Computed values

crystal  symmetry  system  theory  result
ordered Ge0.5Si0.5O2  Cmmm  +3% uniaxial strain along [010]  GW (G₀W₀@PBEsol)  calculated smallest direct gap 4.786 eV
ordered Ge0.75Si0.25O2  Cmmm  +0.5% biaxial strain in the (001) plane  r2SCAN  mean electron effective mass 0.31 m_e